Simulation summary

compound	case	theory	remark	result
Ne + Sn system (two neutral atoms in free space)	lowest state found, V(r)/(Z_1Z_2e²/4πε_0r)	scalar-relativistic r²SCAN	not checked against measurements	Coulomb screening factor for atoms 0.2 Å apart 0.254; Coulomb screening factor for atoms 0.25 Å apart 0.195; Coulomb screening factor for atoms 0.3 Å apart 0.154; Coulomb screening factor for atoms 0.35 Å apart 0.125; Coulomb screening factor for atoms 0.4 Å apart 0.103; Coulomb screening factor for atoms 0.45 Å apart 0.0841
N + K system (two neutral atoms in free space)	lowest state found, V(r)/(Z_1Z_2e²/4πε_0r)	scalar-relativistic r²SCAN	not checked against measurements	Coulomb screening factor for atoms 1.4 Å apart 0.00303; Coulomb screening factor for atoms 1.5 Å apart 0.00233; Coulomb screening factor for atoms 1.6 Å apart 0.00185; Coulomb screening factor for atoms 1.8 Å apart 0.000456; Coulomb screening factor for atoms 2 Å apart -0.000622; Coulomb screening factor for atoms 2.2 Å apart -0.00115
an isolated pair of neutral Cs atoms	lowest electronic state found, the interaction energy over the bare nuclei's repulsion	scalar-relativistic r²SCAN	not checked against measurements	Coulomb screening factor for atoms 0.35 Å apart 0.0855; Coulomb screening factor for atoms 0.4 Å apart 0.0677; Coulomb screening factor for atoms 0.45 Å apart 0.0545; Coulomb screening factor for atoms 0.5 Å apart 0.0441; Coulomb screening factor for atoms 0.6 Å apart 0.0291; Coulomb screening factor for atoms 0.7 Å apart 0.0208
N + Ar system (two neutral atoms in free space)	lowest state found, V(r)/(Z_1Z_2e²/4πε_0r)	scalar-relativistic r²SCAN	not checked against measurements	Coulomb screening factor for atoms 2.4 Å apart 0.000496; Coulomb screening factor for atoms 2.6 Å apart 0.000246; Coulomb screening factor for atoms 2.8 Å apart 0.000112; Coulomb screening factor for atoms 3 Å apart 4.31e-05
an isolated pair of neutral Co and Sb atoms	lowest electronic state found, the interaction energy over the bare nuclei's repulsion	scalar-relativistic r²SCAN	not checked against measurements	Coulomb screening factor for atoms 0.7 Å apart 0.0227; Coulomb screening factor for atoms 0.8 Å apart 0.0159; Coulomb screening factor for atoms 0.9 Å apart 0.0113
C + Nb system (two neutral atoms in free space)	lowest state found, V(r)/(Z_1Z_2e²/4πε_0r)	scalar-relativistic r²SCAN	not checked against measurements	Coulomb screening factor for atoms 0.125 Å apart 0.400; Coulomb screening factor for atoms 0.15 Å apart 0.347; Coulomb screening factor for atoms 0.2 Å apart 0.271; Coulomb screening factor for atoms 0.25 Å apart 0.219; Coulomb screening factor for atoms 0.3 Å apart 0.175; Coulomb screening factor for atoms 0.35 Å apart 0.139
Xe + La system (two neutral atoms in free space)	lowest state found, V(r)/(Z_1Z_2e²/4πε_0r)	scalar-relativistic r²SCAN	not checked against measurements; r2SCAN's free La atom has a configuration that isn't the lowest in CCSD(T)	Coulomb screening factor for atoms 2 Å apart 0.000574; Coulomb screening factor for atoms 2.2 Å apart 0.000329; Coulomb screening factor for atoms 2.4 Å apart 0.000181; Coulomb screening factor for atoms 2.6 Å apart 9.47e-05; Coulomb screening factor for atoms 2.8 Å apart 4.7e-05; Coulomb screening factor for atoms 3 Å apart 2.17e-05
an isolated pair of neutral N and In atoms	lowest electronic state found, the interaction energy over the bare nuclei's repulsion	scalar-relativistic r²SCAN	not checked against measurements	Coulomb screening factor for atoms 0.15 Å apart 0.341; Coulomb screening factor for atoms 0.2 Å apart 0.265; Coulomb screening factor for atoms 0.25 Å apart 0.206; Coulomb screening factor for atoms 0.3 Å apart 0.162; Coulomb screening factor for atoms 0.35 Å apart 0.130; Coulomb screening factor for atoms 0.4 Å apart 0.106
an isolated pair of neutral Be and Ne atoms	lowest electronic state found, the interaction energy over the bare nuclei's repulsion	scalar-relativistic r²SCAN	not checked against measurements	Coulomb screening factor for atoms 0.6 Å apart 0.0853; Coulomb screening factor for atoms 0.7 Å apart 0.0562; Coulomb screening factor for atoms 0.8 Å apart 0.0366; Coulomb screening factor for atoms 0.9 Å apart 0.0239; Coulomb screening factor for atoms 1 Å apart 0.0159; Coulomb screening factor for atoms 1.1 Å apart 0.0109
Mg + As system (two neutral atoms in free space)	lowest state found, V(r)/(Z_1Z_2e²/4πε_0r)	scalar-relativistic r²SCAN	not checked against measurements	Coulomb screening factor for atoms 0.2 Å apart 0.266; Coulomb screening factor for atoms 0.25 Å apart 0.210; Coulomb screening factor for atoms 0.3 Å apart 0.165; Coulomb screening factor for atoms 0.35 Å apart 0.130; Coulomb screening factor for atoms 0.4 Å apart 0.104; Coulomb screening factor for atoms 0.45 Å apart 0.0847
V + Fe system (two neutral atoms in free space)	lowest state found, V(r)/(Z_1Z_2e²/4πε_0r)	scalar-relativistic r²SCAN	not checked against measurements	Coulomb screening factor for atoms 0.5 Å apart 0.0616; Coulomb screening factor for atoms 0.6 Å apart 0.0369; Coulomb screening factor for atoms 0.7 Å apart 0.0226
Ti + Nb system (two neutral atoms in free space)	lowest state found, V(r)/(Z_1Z_2e²/4πε_0r)	scalar-relativistic r²SCAN	not checked against measurements	Coulomb screening factor for atoms 0.25 Å apart 0.181; Coulomb screening factor for atoms 0.3 Å apart 0.144; Coulomb screening factor for atoms 0.35 Å apart 0.114; Coulomb screening factor for atoms 0.4 Å apart 0.0900; Coulomb screening factor for atoms 0.45 Å apart 0.0726; Coulomb screening factor for atoms 0.5 Å apart 0.0594
N + Sc system (two neutral atoms in free space)	lowest state found, V(r)/(Z_1Z_2e²/4πε_0r)	scalar-relativistic r²SCAN	not checked against measurements; the basis may hold a barely bound electron too tightly	Coulomb screening factor for atoms 0.5 Å apart 0.0912
V + Zn system (two neutral atoms in free space)	lowest state found, V(r)/(Z_1Z_2e²/4πε_0r)	scalar-relativistic r²SCAN	not checked against measurements	Coulomb screening factor for atoms 0.25 Å apart 0.189; Coulomb screening factor for atoms 0.3 Å apart 0.147; Coulomb screening factor for atoms 0.35 Å apart 0.117; Coulomb screening factor for atoms 0.4 Å apart 0.0953; Coulomb screening factor for atoms 0.45 Å apart 0.0752; Coulomb screening factor for atoms 0.5 Å apart 0.0587
N + La system (two neutral atoms in free space)	lowest state found, V(r)/(Z_1Z_2e²/4πε_0r)	scalar-relativistic r²SCAN	not checked against measurements	Coulomb screening factor for atoms 0.5 Å apart 0.0675; Coulomb screening factor for atoms 0.6 Å apart 0.0460; Coulomb screening factor for atoms 0.7 Å apart 0.0325
an isolated pair of neutral Al and P atoms	lowest electronic state found, the interaction energy over the bare nuclei's repulsion	scalar-relativistic r²SCAN	not checked against measurements	Coulomb screening factor for atoms 0.125 Å apart 0.444; Coulomb screening factor for atoms 0.15 Å apart 0.392; Coulomb screening factor for atoms 0.2 Å apart 0.306; Coulomb screening factor for atoms 0.25 Å apart 0.241; Coulomb screening factor for atoms 0.3 Å apart 0.193; Coulomb screening factor for atoms 0.35 Å apart 0.159